Relaxed structures from a DFT study of Pt at the Σ17 (530)[001] symmetric tilt grain boundary in bcc Mo

They can include metastable forms and reference structures, such as a clean host or a free molecule. Learned potentials proposed many of the starting structures, and made any amorphous part.

A periodic cell (Mo143Pt), relaxed in r2SCAN with the first 24 atoms held:
144
Lattice="9.4523 0 0 4.7262 9.186 0 0 0 26.3686" pbc="T T T"
Mo 3.284 4.9 0.523
Mo 6.435 4.9 0.523
Mo 9.585 4.9 0.523
Mo 4.811 7.105 0.649
Mo 7.962 7.105 0.649
Mo 11.112 7.105 0.649
Mo 2.116 0.154 1.606
Mo 5.267 0.154 1.606
Mo 8.418 0.154 1.606
Mo 3.649 2.293 1.946
Mo 6.8 2.293 1.946
Mo 9.951 2.293 1.946
Mo 6.012 6.886 24.422
Mo 9.163 6.886 24.422
Mo 12.314 6.886 24.422
Mo 4.479 4.747 24.763
Mo 7.63 4.747 24.763
Mo 10.781 4.747 24.763
Mo 2.448 2.512 25.72
Mo 5.598 2.512 25.72
Mo 8.749 2.512 25.72
Mo 0.921 0.307 25.845
Mo 4.072 0.307 25.845
Mo 7.223 0.307 25.845
Mo 5.052 4.436 2.582
Mo 8.203 4.434 2.582
Mo 11.353 4.435 2.581
Mo 3.488 6.628 3.041
Mo 6.64 6.628 3.041
Mo 9.79 6.628 3.041
Mo 5.15 8.743 3.641
Mo 8.301 8.744 3.644
Mo 11.451 8.744 3.643
Mo 1.996 1.758 4.178
Mo 5.147 1.757 4.177
Mo 8.299 1.757 4.179
Mo 3.547 3.898 4.702
Mo 6.697 3.897 4.701
Mo 9.849 3.9 4.702
Mo 5.12 6.058 5.237
Mo 8.271 6.059 5.237
Mo 11.421 6.057 5.234
Mo 6.707 8.21 5.788
Mo 9.859 8.208 5.793
Mo 13.009 8.205 5.79
Mo 3.559 1.183 6.32
Mo 6.711 1.186 6.313
Mo 9.859 1.184 6.315
Mo 1.973 3.344 6.875
Mo 5.123 3.343 6.876
Mo 8.275 3.347 6.871
Mo 3.55 5.501 7.399
Mo 6.701 5.503 7.393
Mo 9.855 5.505 7.403
Mo 8.295 7.649 7.947
Mo 5.142 7.651 7.949
Mo 11.443 7.651 7.942
Mo 1.989 0.633 8.484
Mo 5.151 0.631 8.494
Mo 8.306 0.639 8.469
Mo 3.535 2.756 9.027
Mo 6.676 2.771 9.015
Mo 9.833 2.768 9.022
Mo 5.096 4.964 9.545
Mo 8.245 4.972 9.537
Mo 11.396 4.974 9.545
Mo 6.766 7.08 10.144
Mo 13.067 7.095 10.141
Mo 9.93 7.095 10.164
Mo 6.823 0.099 10.547
Mo 0.504 0.074 10.601
Mo 3.642 0.067 10.569
Mo 1.849 2.226 11.28
Mo 4.999 2.188 11.314
Mo 8.156 2.225 11.261
Mo 3.392 4.356 11.558
Mo 6.524 4.36 11.575
Mo 9.663 4.385 11.577
Mo 8.556 6.582 12.484
Mo 5.477 6.626 12.596
Pt 10.251 8.701 12.647
Mo 13.299 8.79 12.646
Mo 7.047 8.835 12.656
Mo 11.865 6.521 12.79
Mo 4.535 4.282 13.72
Mo 7.686 4.278 13.724
Mo 10.844 4.281 13.715
Mo 6.09 2.107 13.947
Mo 9.247 2.103 13.927
Mo 2.925 2.128 13.974
Mo 5.757 9.089 14.749
Mo 8.895 9.117 14.749
Mo 12.088 9.107 14.78
Mo 7.393 6.956 15.132
Mo 10.531 6.954 15.13
Mo 4.242 6.938 15.152
Mo 2.795 4.811 15.763
Mo 5.946 4.801 15.76
Mo 9.097 4.802 15.764
Mo 7.508 2.596 16.245
Mo 4.362 2.611 16.259
Mo 10.658 2.598 16.251
Mo 2.718 0.471 16.82
Mo 5.859 0.465 16.805
Mo 9.027 0.469 16.828
Mo 9.026 7.468 17.348
Mo 5.877 7.466 17.354
Mo 12.175 7.468 17.354
Mo 4.325 5.316 17.893
Mo 7.476 5.315 17.884
Mo 10.625 5.317 17.881
Mo 2.751 3.149 18.423
Mo 5.902 3.146 18.42
Mo 9.052 3.148 18.424
Mo 1.168 0.988 18.977
Mo 4.316 0.988 18.975
Mo 7.465 0.987 18.973
Mo 4.319 8.011 19.504
Mo 7.47 8.008 19.498
Mo 10.618 8.008 19.498
Mo 5.902 5.845 20.054
Mo 9.054 5.847 20.053
Mo 12.203 5.847 20.052
Mo 4.326 3.674 20.582
Mo 7.478 3.675 20.58
Mo 10.628 3.677 20.58
Mo 2.743 1.517 21.134
Mo 5.895 1.517 21.136
Mo 9.045 1.518 21.138
Mo 5.896 8.539 21.671
Mo 9.047 8.539 21.67
Mo 12.197 8.539 21.671
Mo 4.352 6.388 22.195
Mo 7.504 6.389 22.195
Mo 10.654 6.388 22.196
Mo 2.783 4.186 22.72
Mo 5.934 4.186 22.721
Mo 9.084 4.186 22.72
Mo 1.115 2.06 23.328
Mo 4.266 2.06 23.33
Mo 7.417 2.06 23.33
Mo 7.41 9.049 23.787
Mo 10.561 9.05 23.788
Mo 13.712 9.049 23.788

A periodic cell (Mo143Pt), relaxed in r2SCAN with the first 24 atoms held:
144
Lattice="9.4523 0 0 4.7262 9.186 0 0 0 26.3686" pbc="T T T"
Mo 3.284 4.9 0.523
Mo 6.435 4.9 0.523
Mo 9.585 4.9 0.523
Mo 4.811 7.105 0.649
Mo 7.962 7.105 0.649
Mo 11.112 7.105 0.649
Mo 2.116 0.154 1.606
Mo 5.267 0.154 1.606
Mo 8.418 0.154 1.606
Mo 3.649 2.293 1.946
Mo 6.8 2.293 1.946
Mo 9.951 2.293 1.946
Mo 6.012 6.886 24.422
Mo 9.163 6.886 24.422
Mo 12.314 6.886 24.422
Mo 4.479 4.747 24.763
Mo 7.63 4.747 24.763
Mo 10.781 4.747 24.763
Mo 2.448 2.512 25.72
Mo 5.598 2.512 25.72
Mo 8.749 2.512 25.72
Mo 0.921 0.307 25.845
Mo 4.072 0.307 25.845
Mo 7.223 0.307 25.845
Mo 5.05 4.439 2.581
Mo 8.199 4.437 2.581
Mo 11.351 4.439 2.582
Mo 3.486 6.634 3.042
Mo 6.637 6.635 3.043
Mo 9.788 6.632 3.04
Mo 5.146 8.751 3.645
Mo 8.297 8.751 3.645
Mo 11.447 8.75 3.644
Mo 1.991 1.764 4.178
Mo 5.144 1.766 4.176
Mo 8.293 1.764 4.179
Mo 3.538 3.906 4.702
Mo 6.691 3.907 4.7
Mo 9.843 3.907 4.705
Mo 5.113 6.066 5.232
Mo 8.261 6.065 5.232
Mo 11.413 6.067 5.236
Mo 6.698 8.223 5.796
Mo 9.849 8.217 5.788
Mo 13 8.216 5.79
Mo 3.547 1.199 6.32
Mo 6.698 1.196 6.317
Mo 9.849 1.199 6.321
Mo 1.963 3.355 6.877
Mo 5.118 3.357 6.867
Mo 8.261 3.356 6.869
Mo 3.54 5.512 7.398
Mo 6.691 5.513 7.392
Mo 9.843 5.511 7.397
Mo 5.129 7.666 7.937
Mo 8.28 7.661 7.936
Mo 11.431 7.666 7.95
Mo 5.131 0.645 8.479
Mo 8.28 0.646 8.484
Mo 1.977 0.655 8.491
Mo 3.525 2.783 9.038
Mo 6.667 2.781 9.024
Mo 9.817 2.78 9.031
Mo 5.085 4.992 9.538
Mo 8.232 4.995 9.541
Mo 11.38 4.981 9.539
Mo 6.754 7.105 10.14
Mo 9.918 7.1 10.135
Mo 13.055 7.103 10.14
Mo 0.476 0.062 10.57
Mo 3.645 0.071 10.56
Mo 6.78 0.117 10.586
Mo 4.957 2.263 11.263
Mo 8.2 2.26 11.266
Pt 1.897 2.208 11.448
Mo 6.534 4.401 11.566
Mo 9.662 4.44 11.555
Mo 3.399 4.464 11.567
Mo 5.479 6.675 12.615
Mo 8.596 6.678 12.559
Mo 11.751 6.676 12.56
Mo 6.99 8.893 12.646
Mo 10.153 8.867 12.649
Mo 13.305 8.856 12.638
Mo 4.559 4.266 13.69
Mo 7.719 4.295 13.694
Mo 10.887 4.271 13.691
Mo 6.157 2.11 13.904
Mo 9.284 2.101 13.918
Mo 2.954 2.071 14.052
Mo 5.774 9.071 14.768
Mo 8.921 9.07 14.777
Mo 12.074 9.067 14.764
Mo 4.237 6.914 15.126
Mo 7.386 6.918 15.12
Mo 10.541 6.909 15.121
Mo 5.962 4.776 15.749
Mo 9.121 4.769 15.749
Mo 2.812 4.78 15.76
Mo 7.528 2.577 16.234
Mo 4.39 2.58 16.25
Mo 10.685 2.576 16.252
Mo 2.732 0.438 16.839
Mo 5.884 0.443 16.823
Mo 9.033 0.443 16.822
Mo 5.886 7.439 17.353
Mo 9.035 7.434 17.353
Mo 12.186 7.44 17.354
Mo 4.337 5.292 17.882
Mo 7.487 5.29 17.879
Mo 10.637 5.289 17.88
Mo 2.763 3.125 18.423
Mo 5.915 3.126 18.421
Mo 9.064 3.125 18.419
Mo 1.176 0.965 18.98
Mo 4.328 0.967 18.975
Mo 7.48 0.967 18.975
Mo 4.328 7.988 19.498
Mo 7.48 7.985 19.503
Mo 10.629 7.986 19.496
Mo 5.911 5.828 20.051
Mo 9.061 5.826 20.051
Mo 12.213 5.828 20.052
Mo 4.335 3.66 20.581
Mo 7.486 3.66 20.578
Mo 10.635 3.661 20.58
Mo 2.751 1.503 21.134
Mo 5.902 1.502 21.134
Mo 9.052 1.502 21.134
Mo 5.902 8.524 21.671
Mo 9.052 8.525 21.67
Mo 12.203 8.525 21.671
Mo 4.358 6.377 22.193
Mo 7.509 6.377 22.194
Mo 10.66 6.378 22.193
Mo 2.786 4.176 22.722
Mo 5.937 4.177 22.721
Mo 9.088 4.176 22.722
Mo 1.12 2.053 23.33
Mo 4.27 2.053 23.33
Mo 7.42 2.053 23.329
Mo 7.414 9.042 23.787
Mo 10.565 9.042 23.787
Mo 13.715 9.042 23.787

A periodic cell (Mo143Pt), relaxed in r2SCAN with the first 24 atoms held:
144
Lattice="9.4523 0 0 4.7262 9.186 0 0 0 26.3686" pbc="T T T"
Mo 3.284 4.9 0.523
Mo 6.435 4.9 0.523
Mo 9.585 4.9 0.523
Mo 4.811 7.105 0.649
Mo 7.962 7.105 0.649
Mo 11.112 7.105 0.649
Mo 2.116 0.154 1.606
Mo 5.267 0.154 1.606
Mo 8.418 0.154 1.606
Mo 3.649 2.293 1.946
Mo 6.8 2.293 1.946
Mo 9.951 2.293 1.946
Mo 6.012 6.886 24.422
Mo 9.163 6.886 24.422
Mo 12.314 6.886 24.422
Mo 4.479 4.747 24.763
Mo 7.63 4.747 24.763
Mo 10.781 4.747 24.763
Mo 2.448 2.512 25.72
Mo 5.598 2.512 25.72
Mo 8.749 2.512 25.72
Mo 0.921 0.307 25.845
Mo 4.072 0.307 25.845
Mo 7.223 0.307 25.845
Mo 5.044 4.454 2.58
Mo 8.195 4.454 2.58
Mo 11.346 4.455 2.581
Mo 3.479 6.651 3.042
Mo 6.627 6.651 3.042
Mo 9.779 6.651 3.042
Mo 5.142 8.774 3.648
Mo 8.293 8.773 3.647
Mo 11.445 8.774 3.647
Mo 1.988 1.791 4.174
Mo 5.138 1.791 4.175
Mo 8.288 1.792 4.177
Mo 3.537 3.94 4.7
Mo 6.688 3.941 4.7
Mo 9.838 3.94 4.699
Mo 5.108 6.103 5.23
Mo 8.26 6.101 5.234
Mo 11.41 6.103 5.233
Mo 6.696 8.26 5.79
Mo 9.844 8.261 5.791
Mo 12.996 8.26 5.789
Mo 3.545 1.244 6.315
Mo 6.697 1.245 6.314
Mo 9.845 1.246 6.316
Mo 1.959 3.405 6.87
Mo 5.11 3.403 6.871
Mo 8.26 3.407 6.875
Mo 3.535 5.568 7.396
Mo 6.686 5.57 7.396
Mo 9.837 5.57 7.395
Mo 5.114 7.73 7.936
Mo 8.27 7.726 7.944
Mo 11.427 7.73 7.932
Mo 1.965 0.707 8.484
Mo 5.116 0.704 8.487
Mo 8.268 0.706 8.482
Mo 3.519 2.857 9.021
Mo 6.668 2.857 9.017
Mo 9.818 2.865 9.022
Mo 5.095 5.047 9.55
Mo 8.245 5.051 9.546
Mo 11.392 5.052 9.546
Mo 6.721 7.181 10.12
Mo 9.908 7.169 10.122
Mo 13.044 7.173 10.13
Mo 0.445 0.198 10.595
Mo 3.6 0.181 10.591
Mo 6.749 0.2 10.601
Mo 1.872 2.347 11.23
Mo 8.177 2.343 11.24
Mo 5.013 2.324 11.254
Mo 3.411 4.504 11.605
Mo 6.547 4.464 11.61
Mo 9.698 4.498 11.623
Pt 8.31 6.72 12.422
Mo 11.576 6.719 12.421
Mo 5.378 6.728 12.455
Mo 10.085 8.891 12.637
Mo 13.209 8.88 12.634
Mo 6.874 9.006 12.644
Mo 10.976 4.226 13.706
Mo 4.661 4.28 13.716
Mo 7.879 4.313 13.717
Mo 3.077 2.086 13.837
Mo 6.239 2.11 13.808
Mo 9.368 2.079 13.839
Mo 5.743 8.989 14.783
Mo 8.889 9.007 14.784
Mo 12.036 9.01 14.773
Mo 7.395 6.827 15.13
Mo 10.516 6.834 15.092
Mo 4.207 6.861 15.099
Mo 2.852 4.701 15.785
Mo 6.007 4.705 15.792
Mo 9.162 4.684 15.809
Mo 4.408 2.514 16.226
Mo 7.554 2.518 16.218
Mo 10.707 2.504 16.237
Mo 2.725 0.392 16.825
Mo 5.872 0.39 16.816
Mo 9.025 0.394 16.819
Mo 9.035 7.375 17.346
Mo 12.188 7.384 17.342
Mo 5.882 7.382 17.351
Mo 4.35 5.242 17.884
Mo 7.498 5.239 17.896
Mo 10.656 5.239 17.893
Mo 2.775 3.073 18.428
Mo 5.926 3.071 18.427
Mo 9.074 3.07 18.432
Mo 1.185 0.921 18.973
Mo 4.337 0.921 18.97
Mo 7.486 0.923 18.971
Mo 4.335 7.949 19.494
Mo 7.486 7.948 19.495
Mo 10.637 7.949 19.492
Mo 5.918 5.792 20.054
Mo 9.069 5.792 20.056
Mo 12.22 5.793 20.055
Mo 4.341 3.625 20.579
Mo 7.491 3.625 20.583
Mo 10.643 3.625 20.582
Mo 2.755 1.473 21.133
Mo 5.906 1.472 21.134
Mo 9.057 1.472 21.134
Mo 5.907 8.5 21.669
Mo 9.059 8.5 21.668
Mo 12.209 8.5 21.668
Mo 4.361 6.357 22.191
Mo 7.511 6.357 22.192
Mo 10.663 6.356 22.191
Mo 2.79 4.156 22.726
Mo 5.941 4.157 22.726
Mo 9.092 4.157 22.726
Mo 1.125 2.038 23.33
Mo 4.276 2.039 23.33
Mo 7.426 2.038 23.331
Mo 7.418 9.03 23.786
Mo 10.569 9.029 23.787
Mo 13.719 9.03 23.787

A periodic cell (Mo143Pt), relaxed in r2SCAN with the first 24 atoms held:
144
Lattice="9.4523 0 0 4.7262 9.186 0 0 0 26.3686" pbc="T T T"
Mo 3.284 4.9 0.523
Mo 6.435 4.9 0.523
Mo 9.585 4.9 0.523
Mo 4.811 7.105 0.649
Mo 7.962 7.105 0.649
Mo 11.112 7.105 0.649
Mo 2.116 0.154 1.606
Mo 5.267 0.154 1.606
Mo 8.418 0.154 1.606
Mo 3.649 2.293 1.946
Mo 6.8 2.293 1.946
Mo 9.951 2.293 1.946
Mo 6.012 6.886 24.422
Mo 9.163 6.886 24.422
Mo 12.314 6.886 24.422
Mo 4.479 4.747 24.763
Mo 7.63 4.747 24.763
Mo 10.781 4.747 24.763
Mo 2.448 2.512 25.72
Mo 5.598 2.512 25.72
Mo 8.749 2.512 25.72
Mo 0.921 0.307 25.845
Mo 4.072 0.307 25.845
Mo 7.223 0.307 25.845
Mo 5.05 4.44 2.582
Mo 8.201 4.441 2.583
Mo 11.351 4.441 2.584
Mo 3.486 6.635 3.043
Mo 6.634 6.636 3.04
Mo 9.787 6.634 3.04
Mo 5.147 8.75 3.643
Mo 11.448 8.75 3.647
Mo 8.3 8.75 3.648
Mo 1.992 1.761 4.174
Mo 5.144 1.764 4.18
Mo 8.295 1.763 4.173
Mo 3.544 3.905 4.697
Mo 6.694 3.904 4.697
Mo 9.845 3.911 4.708
Mo 5.113 6.069 5.239
Mo 8.266 6.071 5.238
Mo 11.417 6.071 5.238
Mo 6.7 8.221 5.787
Mo 9.854 8.217 5.793
Mo 13.007 8.221 5.787
Mo 3.555 1.191 6.318
Mo 6.707 1.191 6.319
Mo 9.855 1.191 6.318
Mo 5.117 3.349 6.875
Mo 8.268 3.349 6.857
Mo 1.969 3.35 6.859
Mo 3.548 5.518 7.391
Mo 6.693 5.517 7.388
Mo 9.85 5.533 7.406
Mo 5.138 7.673 7.957
Mo 8.283 7.674 7.963
Mo 11.449 7.673 7.953
Mo 5.137 0.627 8.501
Mo 1.977 0.652 8.489
Mo 8.278 0.651 8.491
Mo 3.532 2.78 9.01
Mo 6.664 2.787 9.006
Mo 9.827 2.785 9.002
Mo 5.091 5.011 9.53
Mo 8.217 4.958 9.481
Mo 11.411 4.953 9.494
Mo 6.803 7.11 10.155
Mo 13.019 7.11 10.161
Pt 9.892 7.06 10.332
Mo 0.486 0.116 10.599
Mo 3.621 0.147 10.597
Mo 6.805 0.162 10.617
Mo 5.011 2.282 11.245
Mo 8.172 2.307 11.24
Mo 1.834 2.297 11.261
Mo 3.386 4.42 11.545
Mo 9.697 4.463 11.521
Mo 6.536 4.437 11.561
Mo 5.477 6.686 12.544
Mo 10.109 8.788 12.642
Mo 7.003 8.866 12.638
Mo 13.263 8.868 12.644
Mo 11.831 6.625 12.748
Mo 8.702 6.543 12.923
Mo 4.564 4.309 13.694
Mo 7.706 4.268 13.71
Mo 10.842 4.302 13.682
Mo 6.177 2.063 13.824
Mo 9.344 2.096 13.826
Mo 3.034 2.118 13.862
Mo 5.777 9.067 14.769
Mo 8.928 9.094 14.784
Mo 12.069 9.069 14.786
Mo 4.238 6.926 15.136
Mo 7.368 6.93 15.158
Mo 10.536 6.929 15.176
Mo 2.805 4.776 15.742
Mo 5.955 4.763 15.761
Mo 9.107 4.769 15.754
Mo 4.375 2.586 16.226
Mo 7.527 2.568 16.23
Mo 10.678 2.586 16.222
Mo 2.726 0.455 16.826
Mo 5.877 0.452 16.829
Mo 9.03 0.452 16.82
Mo 5.881 7.439 17.364
Mo 9.031 7.443 17.365
Mo 12.187 7.44 17.364
Mo 4.329 5.292 17.882
Mo 7.481 5.291 17.882
Mo 10.634 5.289 17.885
Mo 2.756 3.131 18.415
Mo 5.908 3.127 18.419
Mo 9.058 3.127 18.418
Mo 1.173 0.975 18.972
Mo 4.324 0.974 18.974
Mo 7.476 0.972 18.975
Mo 4.325 7.992 19.498
Mo 7.473 7.992 19.503
Mo 10.628 7.992 19.503
Mo 5.907 5.826 20.056
Mo 9.058 5.829 20.054
Mo 12.208 5.827 20.054
Mo 4.33 3.662 20.579
Mo 7.482 3.663 20.578
Mo 10.632 3.661 20.58
Mo 2.747 1.507 21.132
Mo 5.897 1.506 21.134
Mo 9.048 1.506 21.132
Mo 5.9 8.53 21.669
Mo 9.051 8.529 21.67
Mo 12.202 8.528 21.672
Mo 4.357 6.381 22.194
Mo 7.507 6.38 22.196
Mo 10.658 6.379 22.195
Mo 2.786 4.178 22.721
Mo 5.936 4.177 22.723
Mo 9.087 4.177 22.721
Mo 1.12 2.055 23.329
Mo 4.271 2.054 23.329
Mo 7.422 2.056 23.329
Mo 7.412 9.044 23.786
Mo 10.563 9.045 23.786
Mo 13.714 9.045 23.786

A periodic cell (Mo143Pt), relaxed in r2SCAN with the first 24 atoms held:
144
Lattice="9.4523 0 0 4.7262 9.186 0 0 0 26.3686" pbc="T T T"
Mo 3.284 4.9 0.523
Mo 6.435 4.9 0.523
Mo 9.585 4.9 0.523
Mo 4.811 7.105 0.649
Mo 7.962 7.105 0.649
Mo 11.112 7.105 0.649
Mo 2.116 0.154 1.606
Mo 5.267 0.154 1.606
Mo 8.418 0.154 1.606
Mo 3.649 2.293 1.946
Mo 6.8 2.293 1.946
Mo 9.951 2.293 1.946
Mo 6.012 6.886 24.422
Mo 9.163 6.886 24.422
Mo 12.314 6.886 24.422
Mo 4.479 4.747 24.763
Mo 7.63 4.747 24.763
Mo 10.781 4.747 24.763
Mo 2.448 2.512 25.72
Mo 5.598 2.512 25.72
Mo 8.749 2.512 25.72
Mo 0.921 0.307 25.845
Mo 4.072 0.307 25.845
Mo 7.223 0.307 25.845
Mo 5.05 4.409 2.58
Mo 8.203 4.411 2.581
Mo 11.353 4.412 2.582
Mo 3.489 6.604 3.042
Mo 6.639 6.601 3.041
Mo 9.792 6.603 3.039
Mo 5.142 8.712 3.641
Mo 8.294 8.709 3.638
Mo 11.445 8.709 3.64
Mo 1.985 1.72 4.187
Mo 5.137 1.717 4.186
Mo 8.288 1.716 4.182
Mo 6.689 3.848 4.706
Mo 9.838 3.85 4.708
Mo 3.538 3.855 4.704
Mo 5.105 6.001 5.232
Mo 8.255 6.004 5.231
Mo 11.408 5.997 5.236
Mo 6.696 8.15 5.784
Mo 9.846 8.146 5.79
Mo 12.997 8.148 5.792
Mo 3.543 1.124 6.313
Mo 6.695 1.119 6.321
Mo 9.841 1.125 6.326
Mo 1.949 3.269 6.893
Mo 5.103 3.269 6.884
Mo 8.254 3.268 6.876
Mo 3.532 5.42 7.407
Mo 6.668 5.431 7.382
Mo 9.829 5.42 7.407
Mo 11.425 7.54 7.929
Mo 5.128 7.557 7.931
Mo 8.285 7.561 7.926
Mo 1.987 0.556 8.469
Mo 5.133 0.551 8.474
Mo 8.29 0.565 8.486
Mo 3.499 2.666 9.053
Mo 6.651 2.674 9.053
Mo 9.789 2.68 9.081
Mo 8.178 4.889 9.478
Mo 5.052 4.856 9.555
Mo 11.348 4.853 9.555
Mo 6.783 6.977 10.144
Mo 9.919 6.931 10.199
Mo 3.624 6.962 10.162
Mo 5.269 9.135 10.516
Mo 8.406 9.103 10.526
Mo 11.525 9.073 10.487
Mo 1.764 2.086 11.339
Mo 4.874 2.116 11.394
Pt 9.436 4.134 11.563
Mo 3.32 4.31 11.589
Mo 6.496 4.269 11.572
Mo 7.88 1.915 11.742
Mo 5.591 6.592 12.635
Mo 7.193 8.826 12.649
Mo 10.349 8.847 12.646
Mo 13.515 8.797 12.638
Mo 8.77 6.645 12.819
Mo 11.936 6.659 12.77
Mo 4.504 4.357 13.718
Mo 7.625 4.384 13.75
Mo 10.816 4.376 13.677
Mo 2.865 2.234 14.018
Mo 6.015 2.23 14.059
Mo 9.183 2.229 14.067
Mo 1.105 0.025 14.712
Mo 4.254 0.045 14.714
Mo 7.409 0.056 14.693
Mo 7.427 7.034 15.145
Mo 4.276 7.029 15.152
Mo 10.575 7.051 15.154
Mo 2.789 4.9 15.74
Mo 9.116 4.898 15.742
Mo 5.941 4.901 15.774
Mo 4.361 2.694 16.282
Mo 7.518 2.696 16.283
Mo 10.668 2.696 16.266
Mo 2.756 0.542 16.816
Mo 5.91 0.546 16.817
Mo 9.058 0.541 16.813
Mo 5.901 7.555 17.349
Mo 9.054 7.553 17.343
Mo 12.203 7.556 17.337
Mo 4.338 5.394 17.892
Mo 7.495 5.393 17.89
Mo 10.645 5.393 17.887
Mo 2.767 3.219 18.424
Mo 5.916 3.219 18.434
Mo 9.07 3.217 18.426
Mo 1.179 1.049 18.978
Mo 4.333 1.045 18.979
Mo 7.482 1.048 18.977
Mo 4.333 8.068 19.5
Mo 7.483 8.066 19.502
Mo 10.636 8.066 19.503
Mo 5.913 5.902 20.056
Mo 9.065 5.902 20.053
Mo 12.216 5.903 20.051
Mo 4.337 3.723 20.583
Mo 7.488 3.725 20.583
Mo 10.639 3.725 20.582
Mo 2.753 1.559 21.138
Mo 5.904 1.559 21.139
Mo 9.056 1.558 21.138
Mo 5.903 8.577 21.671
Mo 9.054 8.576 21.671
Mo 12.204 8.577 21.671
Mo 4.364 6.42 22.197
Mo 7.515 6.421 22.199
Mo 10.664 6.42 22.197
Mo 2.789 4.215 22.717
Mo 5.94 4.215 22.718
Mo 9.09 4.214 22.717
Mo 1.117 2.081 23.329
Mo 4.267 2.08 23.33
Mo 7.418 2.081 23.33
Mo 7.412 9.068 23.787
Mo 10.563 9.068 23.787
Mo 13.714 9.067 23.787

A periodic cell (Mo143Pt), relaxed in r2SCAN with the first 24 atoms held:
144
Lattice="9.4523 0 0 4.7262 9.186 0 0 0 26.3686" pbc="T T T"
Mo 3.284 4.9 0.523
Mo 6.435 4.9 0.523
Mo 9.585 4.9 0.523
Mo 4.811 7.105 0.649
Mo 7.962 7.105 0.649
Mo 11.112 7.105 0.649
Mo 2.116 0.154 1.606
Mo 5.267 0.154 1.606
Mo 8.418 0.154 1.606
Mo 3.649 2.293 1.946
Mo 6.8 2.293 1.946
Mo 9.951 2.293 1.946
Mo 6.012 6.886 24.422
Mo 9.163 6.886 24.422
Mo 12.314 6.886 24.422
Mo 4.479 4.747 24.763
Mo 7.63 4.747 24.763
Mo 10.781 4.747 24.763
Mo 2.448 2.512 25.72
Mo 5.598 2.512 25.72
Mo 8.749 2.512 25.72
Mo 0.921 0.307 25.845
Mo 4.072 0.307 25.845
Mo 7.223 0.307 25.845
Mo 5.052 4.424 2.585
Mo 8.203 4.419 2.582
Mo 11.354 4.417 2.582
Mo 3.493 6.609 3.039
Mo 6.64 6.609 3.042
Mo 9.792 6.607 3.042
Mo 5.147 8.716 3.638
Mo 8.297 8.716 3.637
Mo 11.45 8.717 3.635
Mo 1.992 1.73 4.18
Mo 5.142 1.732 4.178
Mo 8.294 1.731 4.183
Mo 3.541 3.871 4.705
Mo 6.692 3.871 4.704
Mo 9.841 3.866 4.709
Mo 8.259 6.018 5.239
Mo 11.411 6.015 5.232
Mo 5.11 6.024 5.253
Mo 6.697 8.158 5.79
Mo 9.848 8.157 5.786
Mo 13.001 8.157 5.785
Mo 3.558 1.144 6.3
Mo 6.687 1.146 6.292
Mo 9.852 1.142 6.314
Mo 1.956 3.298 6.874
Mo 5.113 3.296 6.878
Mo 8.261 3.3 6.884
Mo 3.54 5.444 7.413
Mo 6.69 5.449 7.418
Mo 9.835 5.436 7.416
Mo 8.275 7.576 7.941
Mo 11.429 7.571 7.921
Mo 5.133 7.609 7.973
Mo 2.046 0.612 8.41
Mo 8.233 0.603 8.4
Mo 5.144 0.575 8.466
Mo 3.501 2.686 9.048
Mo 6.655 2.689 9.052
Mo 9.799 2.657 9.069
Mo 5.063 4.891 9.552
Mo 8.214 4.878 9.565
Mo 11.349 4.852 9.552
Mo 3.61 6.942 10.169
Mo 6.743 7.02 10.188
Mo 9.924 7.009 10.154
Pt 0.426 0.079 10.374
Mo 11.558 9.134 10.496
Mo 8.399 9.168 10.509
Mo 4.881 2.156 11.354
Mo 1.659 2.134 11.599
Mo 7.978 2.086 11.576
Mo 3.313 4.327 11.583
Mo 6.49 4.303 11.584
Mo 9.642 4.304 11.608
Mo 8.693 6.638 12.612
Mo 13.558 8.723 12.636
Mo 7.169 8.8 12.62
Mo 10.345 8.875 12.623
Mo 11.856 6.685 12.673
Mo 5.593 6.544 12.859
Mo 4.488 4.314 13.732
Mo 7.647 4.364 13.738
Mo 10.803 4.37 13.752
Mo 2.88 2.203 14.023
Mo 6.029 2.199 14.043
Mo 9.182 2.212 14.036
Mo 1.095 0.015 14.691
Mo 7.413 0.012 14.668
Mo 8.974 9.181 14.702
Mo 7.419 7.01 15.145
Mo 10.569 7.018 15.129
Mo 4.266 7.002 15.163
Mo 2.799 4.867 15.784
Mo 5.948 4.873 15.773
Mo 9.098 4.871 15.78
Mo 4.369 2.654 16.286
Mo 7.513 2.664 16.28
Mo 10.67 2.664 16.283
Mo 2.754 0.515 16.808
Mo 5.913 0.516 16.807
Mo 9.058 0.517 16.806
Mo 5.901 7.534 17.342
Mo 9.052 7.534 17.344
Mo 12.2 7.539 17.341
Mo 4.341 5.368 17.897
Mo 7.492 5.371 17.895
Mo 10.64 5.371 17.896
Mo 2.766 3.189 18.433
Mo 5.916 3.192 18.43
Mo 9.066 3.19 18.434
Mo 1.181 1.026 18.981
Mo 4.333 1.024 18.978
Mo 7.483 1.026 18.977
Mo 4.332 8.05 19.502
Mo 7.486 8.05 19.501
Mo 10.635 8.048 19.5
Mo 5.915 5.886 20.054
Mo 9.065 5.884 20.056
Mo 12.216 5.885 20.055
Mo 4.338 3.707 20.586
Mo 7.489 3.708 20.586
Mo 10.64 3.708 20.585
Mo 2.752 1.544 21.141
Mo 5.903 1.544 21.138
Mo 9.054 1.543 21.139
Mo 5.903 8.564 21.672
Mo 9.054 8.565 21.671
Mo 12.205 8.565 21.671
Mo 4.362 6.41 22.198
Mo 7.513 6.411 22.199
Mo 10.664 6.411 22.198
Mo 2.788 4.205 22.72
Mo 5.938 4.204 22.72
Mo 9.09 4.204 22.72
Mo 1.119 2.074 23.33
Mo 4.269 2.073 23.331
Mo 7.419 2.074 23.331
Mo 7.413 9.061 23.789
Mo 10.564 9.061 23.788
Mo 13.715 9.062 23.788
